{"formula": "TiSi2O6 (amorphous)", "case": "one CO2 molecule, at one cell's bottleneck, in a ring of 7 Si and 7 O atoms, centred 1.74 Å from the nearest atom of the undisturbed glass, closest contact C to O 2.56 Å, at the transition state", "xc": "r2SCAN+rVV10", "remark": "a learned potential made the glass; for the intact gas, which may also react with the glass", "harmonic wavenumber of the guest with the glass held still (7th highest mode) [cm-1]": 200, "harmonic wavenumber of the guest with the glass held still (8th highest mode) [cm-1]": 180}
{"formula": "GeSe2 (amorphous)", "case": "one N2 molecule, at one cell's bottleneck, in a ring of 10 Ge and 10 Se atoms, centred 2.47 Å from the nearest atom of the undisturbed glass, closest contact N to Se 2.96 Å, at the transition state", "xc": "r2SCAN+rVV10", "remark": "a learned potential made the glass; the top is approximate, as no saddle converged", "harmonic wavenumber of the guest with the glass held still (highest mode) [cm-1]": 2470, "harmonic wavenumber of the guest with the glass held still (2nd highest mode) [cm-1]": 200, "harmonic wavenumber of the guest with the glass held still (3rd highest mode) [cm-1]": 150, "harmonic wavenumber of the guest with the glass held still (4th highest mode) [cm-1]": 110, "harmonic wavenumber of the guest with the glass held still (5th highest mode) [cm-1]": 90}